MgScB4 [Pmma], 2 + 2 superlattice by r²SCAN+D3(BJ) -> theoretical band gap 0.00 eV
SrMgAl3 [I-4m2] by DFT-r2SCAN -> lattice constant a 4.475 Å, lattice constant c 11.78 Å, density 2.716 g/cm³, mean distance to the nearest neighbour 2.840 Å